DFT results

With RPBE, we obtain for the (21-1) surface of monoclinic InPd2Pt2 (C2/m, monoclinic) a RPBE adsorption energy of C of 2.35 eV. Calculations on the (111) surface of cubic In3Pd2Sn (Pn-3m, cubic) with RPBE (remark: relaxed again to a volume 8% larger than its try's) yield a RPBE adsorption energy of C of 4.57 eV, a RPBE adsorption energy of CH3 of 0.92 eV and a ΔE_C* − ΔE_CH3* from RPBE of 3.65 eV. Calculations on the (11-1) surface of monoclinic B2Ni5 (C2/c, monoclinic) with RPBE yield a RPBE adsorption energy of C of 1.86 eV, a RPBE adsorption energy of O of -0.60 eV and a carbon adsorption energy minus oxygen adsorption energy calculated with the RPBE functional of 2.46 eV. Calculations on the (010) surface of orthorhombic Mg3Ni2Tb2 (Cmmm, orthorhombic) with RPBE yield a RPBE adsorption energy of C of 2.41 eV. Calculations on the (001) surface of ThCr2Si2-type Co2Si2Sm with RPBE yield a RPBE adsorption energy of C of 2.38 eV, a RPBE adsorption energy of CH3 of 0.21 eV and a ΔE_C* − ΔE_CH3* from RPBE of 2.17 eV. Calculations on the (101) surface of YPt2Si (Pnma) with RPBE yield a RPBE adsorption energy of C of 2.76 eV, a RPBE adsorption energy of CH3 of 0.16 eV and a ΔE_C* − ΔE_CH3* from RPBE of 2.59 eV. Calculations on the (131) surface of orthorhombic GeLaPt2 (Cmcm, orthorhombic) with RPBE yield a RPBE adsorption energy of C of 3.11 eV, a RPBE adsorption energy of CH3 of 0.56 eV and a ΔE_C* − ΔE_CH3* from RPBE of 2.54 eV. Calculations on the (10-12) surface of hexagonal PbPt2Y (P6_3/mmc, hexagonal) with RPBE yield a RPBE adsorption energy of C of 3.07 eV, a RPBE adsorption energy of CH3 of 0.72 eV and a ΔE_C* − ΔE_CH3* from RPBE of 2.35 eV.